According to r2SCAN, harmonic, LiPdH (space group P4/mmm) (element: H) has a square root of the one-axis MSD of hydrogen atoms at 298 K calculated with the r²SCAN functional of 0.158 Å.